Within MACE-MPA-0+D3(BJ) (machine-learned potential), the Sn_As defect (6-fold site) in monoclinic BaAs2O6 [C2/c] (1 in 8) is found to have a substitution energy of -0.16 eV.
Rh substituting for Zr in ZrTiSe4 [P2/m] (1 in 4) was studied in r²SCAN+D3(BJ), where its density of states within about 0.4 eV of the Fermi level equals 0.245 states/eV per atom.
Within r²SCAN+rVV10, the (010) face of monoclinic CrAgSrTe3 [P2_1/m] (8.4 Å film) is found to have an electron affinity of 4.54 eV.
A neutral As-on-Ti antisite in a sheet of Ti2SiAsTe2 (24-atom cell) was studied in r2SCAN, where its height between the outermost atoms equals 6.816 Å, its mean outward shift of the defect site's first shell of neighbours equals 0.096 Å and its largest shift of a host atom equals 0.269 Å.
Within LDA, tetragonal Ta2NbZrGe2 [P4mm] is found to have a density of states within about 0.4 eV of the Fermi level of 0.468 states/eV per atom.
TaNb2Mo3 [P4/mmm] was studied in r²SCAN-L, where its theoretical band gap equals 0.00 eV.
Within BEEF-vdW, the Cd_Pd defect in orthorhombic PdPtTi2 [Cmmm] (1 in 8) is found to have a density of states within about 0.4 eV of the Fermi level of 1.131 states/eV per atom.
Co2AuCuN [P4/mmm] was studied in HSE06, where its net moment equals 0.68 μB/atom.
Within MACE-MPA-0 (machine-learned potential), the Ge_Ga defect (next to 3 Pd, 2 Pt and 6 Ti) in hexagonal Ga2PdPtTi2 [P-6m2] (1 in 12) is found to have a substitution energy of -0.01 eV.
Within r2SCAN, the Ta_i^{0} defect in monoclinic Ni5Ta2 [C2/c] (28-atom cell) is found to have a largest shift of a host atom of 0.511 Å.
The (001) surface of Ca5Au2 [C2/c] (11.4 Å film) was studied in HSE12s (remark: doubtful: it includes the strain energy of another functional's geometry), where its surface energy equals 0.61 J/m2.
The (100) face of tetragonal Pd2CaPAs [I4mm] (4.2 Å film) was studied in r²SCAN+D3(BJ), where its density of states within about 0.2 eV of the Fermi level equals 0.313 states/eV per atom.